Simulation summary

When Sc2RuNi [No. 123] is calculated with r2SCAN, the cell volume per atom is 16.0 Å³/atom.
When Re substituting for Nb in monoclinic GdNbO4 (on 1 of 4 sublattice sites) is calculated with SCAN+rVV10, the net μ_spin per cell is 30 Bohr magnetons and the max. atomic spin moment ms is 6.843 Bohr magnetons.
We ran r2SCAN+SOC on neutral antisite Ge on the Te sublattice in La5Ge2Te [No. 69] (32-atom supercell) and found that its electronic density of states near the Fermi level (within about 0.4 eV) is 1.038 states/eV per atom.
We ran r2SCAN+rVV10 on Rh substituting for Ti in Ti3Ni4 [No. 148] (on 1 of 12 sublattice sites) and found that its electronic density of states near the Fermi level (within about 0.4 eV) is 0.759 states/eV per atom.